DFT results

Formula; Space group; System; Theory; Calculated energy gap [eV]; experiment
lanthanum scandium aluminum oxide La2ScAlO6; I4/m; -; PW91; 3.5; -
anti-K2NiF4-type Bi2Ca4O; -; (100) surface plane, slab thickness = 7.0 Å; r²SCAN; 0.0; -
Sn2SiGe3; Cm; (010) surface, 8.5 Å film, hydrogen-capped; HSE06; 1.6; -
alpha-Ga2O3; -; (0001) surface plane, slab thickness = 9.0 Å; HSE06@PBE; 4.6; bulk Ga2O3 (α, corundum, R-3c): band gap 5.1 eV
Al; Fm-3m; (111) surface, 6.9 Å film; RPBE+D3; 0.0; bulk Al (Fm-3m): band gap 0 eV (a metal, no gap)
copper oxide CuO; -; (101) slab, t ≈ 8 Å, outermost O atoms replaced with Se; AM05; 0.0; -
CaF2; -; (010) film, about 8 Å thick, with Br for the outermost F; PBE; 2.4; -
lead tin oxide PbSn3O8; Cmmm; (010) surface plane, slab thickness = 10.4 Å; PBEsol0; 1.8; -